DFT results

With r2SCAN+rVV10, we obtain for the reaction O-[C3H9Si]* + MoOF4 → O-MoOF3* + [C3H9Si]F at a full inhibitor layer of (dimethylamino)trimethylsilane (bound by SiMe3(NMe2) + H* → SiC3H9* + C2H7N; 2.8 per nm²) on amorphous SiO2 with 4.1 OH per nm² (1.45 nm² cell) (remark: an unconfirmed saddle; one patch of a glass that a learned potential made; the slab has a lower form) a Bader charge of the reacting O atom at the transition state of -1.46 e, a Bader charge of the reacting Si atom at the transition state of 2.98 e, a Bader charge of the reacting Mo atom at the transition state of 3.02 e and a Bader charge of the reacting F atom at the transition state of -0.80 e.
With r2SCAN+rVV10, we obtain for the reaction O-H* + Mo(NtBu)2(NMe2)2 → O-Mo(NtBu)2(NMe2)* + HNMe2 (Mo(NtBu)2(NMe2)2 = bis(tert-butylimido)bis(dimethylamido)molybdenum) at a full inhibitor layer of ethanol (bound by EtOH + OH* → C2H5O* + H2O; 5.4 per nm²) on amorphous Al$_2$O$_3$ surface bearing 7.2 OH groups per nm² (A = 1.11 nm² per cell) (remark: a surface atom is drawn up, over an unknown barrier; an unconfirmed saddle; one patch of a glass that a learned potential made; the slab has a lower form) a Bader charge of the reacting O atom at the transition state of -1.50 e, a Bader charge of the reacting H atom at the transition state of 0.58 e, a Bader charge of the reacting Mo atom at the transition state of 2.29 e and a Bader charge of the reacting N atom at the transition state of -1.20 e.
Calculations on the etch step *TiBr2 + HBr(g) → *TiBr2-Br + H (on 1 O) (HBr splitting its H-Br bond; once the site has reacted with 2 HBr) on pristine anatase TiO$_2$(101) (simulation cell of 1.16 nm²) with r2SCAN+rVV10 (remark: the reference surface relaxed to a lower form; the saddle covers only a later part of the step; the site starts with other ligands than the equation's; charges from the smooth valence density) yield a Bader charge of the reacting O atom at the transition state of -1.25 e, a Bader charge of the reacting Ti atom at the transition state of 2.29 e, a Bader charge of the reacting Br atom at the transition state of -0.29 e and a Bader charge of the reacting H atom at the transition state of 0.29 e.
With r2SCAN+rVV10, we obtain for the reaction [C4H9O3P]H* + MoO2Cl2 → [C4H9O3P]MoO2Cl* + HCl at a full inhibitor layer of butylphosphonic acid (bound by BuPO3H2 + OH* → PC4H10O3* + H2O; 3.3 per nm²) on amorphous HfO$_2$ surface bearing 6.7 OH groups per nm² (A = 1.19 nm² per cell) (remark: an unconfirmed saddle; one patch of a glass that a learned potential made) a Bader charge of the reacting O atom at the transition state of -1.44 e, a Bader charge of the reacting H atom at the transition state of 0.53 e, a Bader charge of the reacting Mo atom at the transition state of 2.62 e and a Bader charge of the reacting Cl atom at the transition state of -0.57 e.
Calculations on the reaction O-[C4H12NSi]* + MoO2Cl2 → O-MoO2Cl* + [C4H12NSi]Cl at a full inhibitor layer of bis(dimethylamino)dimethylsilane (bound by SiMe2(NMe2)2 + H* → SiC4H12N* + C2H7N; 3.1 per nm²), less one molecule per cell, on amorphous Ta$_2$O$_5$ surface bearing 4.7 OH groups per nm² (A = 1.27 nm² per cell) with r2SCAN+rVV10 (remark: one patch of a glass that a learned potential made; the slab has a lower form) yield a Bader charge of the reacting O atom at the transition state of -1.32 e, a Bader charge of the reacting Si atom at the transition state of 2.99 e, a Bader charge of the reacting Mo atom at the transition state of 2.59 e and a Bader charge of the reacting Cl atom at the transition state of -0.73 e.